Calculated properties

crystal  space group  functional  largest coupling of a longitudinal thickness vibration [%]  largest longitudinal piezoelectric voltage coefficient [mV m/N]  largest harvesting figure e31,f²/ε [GPa]  largest coupling of a shear thickness vibration [%]
BaFeF4  No. 36  r2SCAN+rVV10, with HSE06's ε∞  0.5  29.6  1.8  3.8